- KHC2O4 (P21/c): r²SCAN+rVV10 bandgap pressure coefficient αP -74.8 meV/GPa, theoretical band gap volume deformation potential 1.51 eV, theoretical direct-gap volume deformation potential aV 1.60 eV, B 20.2 GPa
- La4RhSb (C2/c): r²SCAN optical dielectric constant (real part, 633 nm) -1.3, dielectric loss factor ε″ at 633 nm wavelength 16
- LuInI6 (C2, No. 5): r²SCAN+rVV10 shifted to the HSE06 gap refractive index at 589 nm nearly normal to the ab plane 2.31, refractive index at 589 nm for light polarized at 3° to a 2.42, b-axis refractive index at 589 nm 2.42
- LaPd7P2 (I4/mmm, No. 139): r²SCAN N_5d(EF) of La in states/(eV·La atom) 0.26, N_4f(EF) of La in states/(eV·La atom) 0.025, N_4d(EF) of Pd in states/(eV·Pd atom) 0.30, N_3p(EF) of P in states/(eV·P atom) 0.59
- TlAuUSe3 (Cmcm, No. 63): r²SCAN+rVV10 magnitude of ms(U) with SOC 1.88 Bohr magnetons, spin contribution to the total magnetic moment with SOC 1.91 μB per formula unit
- C14H14INO (P2_1, No. 4): r²SCAN+rVV10 average Bader volume of C 9.4 Å^3, average Bader volume of H 6.3 Å^3, average Bader volume of O 19.0 Å^3, average Bader volume of N 15.5 Å^3, average Bader volume of I 46.7 Å^3
- ZrGeTe3Se (Cmc21): HSE theoretical band-gap energy 0.92 eV
- HgZnCl2 (I4/mcm): r²SCAN+rVV10 conduction-band effective mass parallel to the ab plane 0.63 mₑ, electron mass parallel to the c-axis 0.73 mₑ
- PrCuS2 (P21/c): r²SCAN elastic stiffness constant C44 44.8 GPa, elastic stiffness constant C55 37.0 GPa, elastic stiffness constant C66 52.8 GPa, elastic stiffness constant C15 3.4 GPa, elastic stiffness constant C25 -2.4 GPa, elastic stiffness constant C35 -4.7 GPa
- NiF3 (P2/m, No. 10): r²SCAN+U+rVV10 electron effective mass m* 6.10 mₑ
- Ca2MgO2Br2 (I4/mmm, No. 139): r²SCAN + SOC spin-orbit-induced spin splitting in the valence band 0.00 meV, spin-splitting coefficient αVB 0.00 eV Å, spin splitting ΔCB 0.00 meV, CB spin-splitting coefficient α 0.00 eV Å
- LiCuGa2Te4 (I-4, No. 82): r²SCAN+rVV10 modulus of elasticity in shear 20.5 GPa, elastic modulus (E) 53.2 GPa, Poisson ratio 0.30, density 5.35 g/cm³, B 43.6 GPa, universal elastic anisotropy index 0.63
- BiMgO(PO4) (P2_1/c, No. 14): HSE theoretical direct gap Eg^dir 5.48 eV, bandgap calculated with spin–orbit coupling (SOC) 4.78 eV, theoretical spin-orbit-corrected direct band-gap energy 4.83 eV
- Hf2ZrMn (P4/mmm, No. 123): r²SCAN Fermi-level DOS including spin-orbit effects 0.97 per eV per atom, cohesive energy including spin-orbit coupling 5.20 eV/atom
- Cs3Rb4NaBr8 (R-3m): r²SCAN+rVV10 formation energy per atom -1.94 eV/atom
- NdGeBO5 (P2_1/c, No. 14): r²SCAN electron effective mass in a direction tilted 7 degrees from the c axis 0.43 mₑ, effective mass of electrons along the crystallographic b axis 0.55 mₑ, effective electron mass at 7° to the a* axis 0.66 mₑ